Simulation summary

With r2SCAN with semicore states, we obtain for an In atom (bonded to 5 O at 2.06 to 2.15 Å) in amorphous In-Zn mixed oxide with a molar In-to-Zn ratio of 2:1 (sample 7, generated by quenching, no defect introduced) (remark: such values missed their lab check, which had only other elements; a learned potential made the glass) a ¹¹⁵In nuclear quadrupole coupling constant (C_Q) of 230 MHz. With HSE06 on r2SCAN geometries, we obtain for an In atom (bonded to 5 O; 3.03 Å from the defect) at an O vacancy (charge +2; the missing O was bonded to 3 In; nearest metals In at 2.3 Å, In at 2.3 Å, In at 2.6 Å, In at 3.0 Å and In at 3.5 Å) in amorphous In2O3 (remark: such values missed their lab check, which had only other elements; a learned potential made the glass; includes a lasting rearrangement of the glass) a ¹¹⁵In nuclear quadrupole coupling constant (C_Q) of 209 MHz. Calculations on an In atom (bonded to 6 O; 3.31 Å from the defect) at interstitial H (charge -1; as H on metal; nearest metals In at 1.8 Å, In at 1.9 Å, Zn at 3.0 Å, In at 3.2 Å and Ga at 3.2 Å) in amorphous In-Ga-Zn oxide (In:Ga:Zn = 3:2:1) with HSE06 on r2SCAN geometries (remark: such values missed their lab check, which had only other elements; a learned potential made the glass; usually not the lowest form at this charge; includes a lasting rearrangement of the glass; the sign means little, as η is near 1) yield a ¹¹⁵In nuclear quadrupole coupling constant (C_Q) of -316 MHz. Calculations on an In atom (bonded to 5 O at 2.08 to 2.18 Å) in amorphous In-Zn mixed oxide with a molar In-to-Zn ratio of 1:5 (sample 6, generated by quenching, no defect introduced) with LAK on r2SCAN geometries (remark: such values missed their lab check, which had only other elements; a learned potential made the glass) yield a ¹¹⁵In nuclear quadrupole coupling constant (C_Q) of 128 MHz. With LAK on r2SCAN geometries, we obtain for an In atom (bonded to 5 O; 3.66 Å from the defect) at interstitial H (charge +1; as a hydroxyl; nearest metals In at 2.6 Å, Ga at 2.7 Å, In at 2.7 Å, In at 3.3 Å and In at 3.4 Å) in amorphous indium gallium zinc oxide with an atomic ratio of In:Ga:Zn = 10:1:1 (remark: such values missed their lab check, which had only other elements; a learned potential made the glass; includes a lasting rearrangement of the glass) a ¹¹⁵In nuclear quadrupole coupling constant (C_Q) of -135 MHz. With DFT (r2SCAN), we obtain for an In atom (bonded to 6 O; 2.93 Å from the defect) at interstitial H (charge -1; as H on metal; nearest metals In at 1.7 Å, In at 2.7 Å, In at 2.9 Å, In at 3.3 Å and In at 3.4 Å) in amorphous In-Ga mixed oxide with a molar In-to-Ga ratio of 2:1 (remark: such values missed their lab check, which had only other elements; a learned potential made the glass; usually not the lowest form at this charge; includes a lasting rearrangement of the glass) a ¹¹⁵In nuclear quadrupole coupling constant (C_Q) of 127 MHz and an EFG tensor asymmetry of 0.51. With LAK on r2SCAN geometries, we obtain for an In atom (neighbours O at 1.99, 2.01, 2.08 and 2.13 Å; nearest metal Ga at 3.14 Å; 2.59 Å from the defect) at interstitial H (charge +1; as a hydroxyl; nearest metals Ga at 2.5 Å, In at 2.6 Å, In at 2.9 Å, In at 3.0 Å and In at 3.1 Å) in amorphous In-Ga mixed oxide with a molar In-to-Ga ratio of 3:1 (remark: such values missed their lab check, which had only other elements; a learned potential made the glass) a ¹¹⁵In nuclear quadrupole coupling constant (C_Q) of -240 MHz and an EFG tensor asymmetry of 0.79. Calculations on an In atom (bonded to 6 O at 2.16 to 2.26 Å) in amorphous In-Ga-Zn oxide (In:Ga:Zn = 1:3:2) (defect-free, quenched sample 8) with r2SCAN with semicore states (remark: such values missed their lab check, which had only other elements; a learned potential made the glass) yield a ¹¹⁵In nuclear quadrupole coupling constant (C_Q) of -68 MHz. Calculations on an In atom (with a share of the trapped electrons; neighbours O at 2.11, 2.16, 2.16 and 2.20 Å; nearest metal Zn at 2.58 Å; 2.67 Å from the defect) at interstitial H (charge -1; as a hydroxyl; nearest metals Ga at 2.5 Å, In at 2.6 Å, In at 2.7 Å, Zn at 2.8 Å and In at 2.8 Å) in amorphous In-Ga-Zn oxide (In:Ga:Zn = 3:1:1) with LAK on r2SCAN geometries (remark: such values missed their lab check, which had only other elements; a learned potential made the glass; it may ionize in a larger cell; metals trap two of the electrons, and in HSE06 such forms are almost never as stable as charge +1; the sign means little, as η is near 1) yield a ¹¹⁵In nuclear quadrupole coupling constant (C_Q) of -171 MHz and an EFG tensor asymmetry of 0.98. With LAK on r2SCAN geometries, we obtain for an In atom (bonded to 4 O and 1 H; to 5 O without the defect; 1.83 Å from the defect) at an O vacancy holding one H (charge +1; as H on metal; the missing O was bonded to 1 In and 3 Zn; nearest metals In at 1.8 Å, Zn at 2.1 Å, Zn at 2.2 Å, Zn at 2.2 Å and In at 3.3 Å) in amorphous In-Zn mixed oxide with a molar In-to-Zn ratio of 1:3 (remark: such values missed their lab check, which had only other elements; a learned potential made the glass) a ¹¹⁵In nuclear quadrupole coupling constant (C_Q) of 175 MHz. Calculations on an In atom (bonded to 6 O at 2.12 to 2.26 Å) in amorphous In-Zn mixed oxide with a molar In-to-Zn ratio of 5:1 (sample 7, generated by quenching, no defect introduced) with LAK on r2SCAN geometries (remark: such values missed their lab check, which had only other elements; a learned potential made the glass) yield a ¹¹⁵In nuclear quadrupole coupling constant (C_Q) of -125 MHz. With LAK on r2SCAN geometries, we obtain for an In atom (bonded to 5 O at 2.09 to 2.24 Å) in amorphous In-Zn mixed oxide with a molar In-to-Zn ratio of 1:1 (sample 7, generated by quenching, no defect introduced) (remark: such values missed their lab check, which had only other elements; a learned potential made the glass) a ¹¹⁵In nuclear quadrupole coupling constant (C_Q) of 226 MHz. Calculations on an In atom (neighbours O at 2.05, 2.16, 2.23 and 2.23 Å; H at 1.87 Å; nearest metal Zn at 3.13 Å; 1.87 Å from the defect) at an O vacancy with one H 3.6 Å away (charge -1; as H on metal; the missing O was bonded to 3 In and 1 Ga; the metals nearest to the vacant site are Zn at 1.5 Å, Ga at 1.6 Å, In at 2.5 Å, Zn at 2.8 Å and Zn at 3.5 Å) in amorphous In-Ga-Zn oxide (In:Ga:Zn = 3:1:2) with DFT (r2SCAN) (remark: such values missed their lab check, which had only other elements; a learned potential made the glass; it may ionize in a larger cell; metals trap two of the electrons, and in HSE06 such forms are almost never as stable as charge +1; the sign means little, as η is near 1) yield a ¹¹⁵In nuclear quadrupole coupling constant (C_Q) of -132 MHz and an EFG tensor asymmetry of 0.93. Calculations on an In atom (bonded to 5 O at 2.07 to 2.28 Å) in amorphous In-Ga mixed oxide with a molar In-to-Ga ratio of 1:1 (sample 7, generated by quenching, no defect introduced) with r2SCAN with semicore states (remark: such values missed their lab check, which had only other elements; a learned potential made the glass) yield a ¹¹⁵In nuclear quadrupole coupling constant (C_Q) of 178 MHz. With HSE06 on r2SCAN geometries, we obtain for an In atom (bonded to 6 O; to 5 O without the defect; 3.57 Å from the defect) at an O vacancy (charge 0; the missing O was bonded to 1 In and 2 Ga; nearest metals Ga at 1.6 Å, In at 1.9 Å, Ga at 2.4 Å, Zn at 2.8 Å and In at 3.6 Å) in amorphous indium gallium zinc oxide with an atomic ratio of In:Ga:Zn = 1:2:1 (remark: such values missed their lab check, which had only other elements; a learned potential made the glass) a ¹¹⁵In nuclear quadrupole coupling constant (C_Q) of 354 MHz. With LAK on r2SCAN geometries, we obtain for an In atom (with a share of the trapped electrons; neighbours O at 2.09, 2.24, 2.32, 2.36 and 2.43 Å; nearest metal Ga at 2.66 Å; 1.85 Å from the defect) at an O vacancy (charge 0; the missing O was bonded to 2 In and 2 Ga; nearest metals Ga at 1.6 Å, In at 1.8 Å, In at 2.5 Å, Ga at 2.8 Å and Zn at 2.9 Å) in amorphous indium gallium zinc oxide with an atomic ratio of In:Ga:Zn = 2:3:1 (remark: such values missed their lab check, which had only other elements; a learned potential made the glass) a ¹¹⁵In nuclear quadrupole coupling constant (C_Q) of -325 MHz and an EFG tensor asymmetry of 0.49.